## VSnPtS6 (space group Cm), neutral V interstitial, 27-atom cell, from the pure elements
rVV10 results
ΔEf: -1.73 eV

## SnMgSb (space group P1, No. 1), Va_Mg× defect (site 1 of 2), 24-site supercell, all Δμ = 0 relative to the elemental phases
PBEsol results
ΔEf: 1.76 eV

## Zn2Hg2STe3 (space group Cm, No. 8), Te_Hg× defect (next to 2 S and 2 Te), 32-site supercell, all Δμ = 0 relative to the elemental phases
optB88-vdW results
remark: doubtful: it includes the strain energy of another functional's geometry
ΔEf: 1.20 eV

## Sn3Y10Te3 (space group P-62m, No. 189), Sn_Te× defect, 32-site supercell, all Δμ = 0 relative to the elemental phases
r2SCAN results
ΔEf: 0.60 eV

## Sc4Y2O9 (space group Cm, No. 8), O_i× defect, 30-site supercell, all Δμ = 0 relative to the elemental phases
HSE06 results
ΔEf: 1.28 eV

## In7Ag4Au (space group Amm2, No. 38), Va_In× defect (6-fold site), 24-site supercell, all Δμ = 0 relative to the elemental phases
rev-vdW-DF2 results
remark: doubtful: it includes the strain energy of another functional's geometry
ΔEf: 0.71 eV

## Zn2Cd2MgO5 (space group I-4m2, No. 119), Li_i× defect, 50-site supercell, all Δμ = 0 relative to the elemental phases
r2SCAN results
ΔEf: -1.27 eV

## Al3GaPd4 (space group R3, No. 146), Pd_Ga× defect, 32-site supercell, all Δμ = 0 relative to the elemental phases
HSE06 results
remark: doubtful: it includes the strain energy of another functional's geometry
ΔEf: 1.34 eV